According to DFT-LDA, substitutional Co on the Ni site (site 1 of 2) in Li₃Ti₂Ni₂O₈ (space group C2/m) (site fraction 1/4) has a computed E_LUMO − E_HOMO of 0.000 eV.
According to AM05, substitutional Te on the As site (site 1 of 5) in In₃Ga₃As₅Sb (space group P3m1) (site fraction 1/20) has a computed E_LUMO − E_HOMO of 0.000 eV.
According to DFT (r2SCAN), a neutral native Fe interstitial in Sr₂FeH₆ (space group Fm-3m) (36-atom host supercell) (remark: doubtful: the moment doesn't fit the electron count, so bands are partly filled on this k-mesh) has a computed E_LUMO − E_HOMO of 0.000 eV.
According to DFT (PBEsol), neutral Si on the Ge site (next to 3 Ge and 1 Si) in Ge₂Si (space group P3m1) (+4.5% equibiaxial strain in (0001) ∥ cubic {111}, supercell size: 24 atoms) has a computed E_LUMO − E_HOMO of 0.000 eV.